Computed values

Compound, System, Functional, Remark, Result
clean TiN (100) facet, "MoCl5 adsorbed on a full inhibitor layer of pyridine (bound by pyridine → C5H4N* + ½ H2; 4.5 per nm²), less one molecule per cell,, 1.78 nm² slab cell, gas phase at 10 Pa", transition-state theory on r²SCAN+rVV10, not checked against measurements; with estimated vibrations, "log10 of the equilibrium fractional coverage by the intact molecule at 400 °C, ignoring reactions 0.0"
bare Mo(110) surface, "chlorotrimethylsilane adsorbed, 1.12 nm² slab cell, gas phase at 10 Pa", transition-state theory on rev-vdW-DF2//r²SCAN+rVV10, this method missed its lab check on desorption, "log10 of the equilibrium fractional coverage by the intact molecule at 250 °C, ignoring reactions -5.7"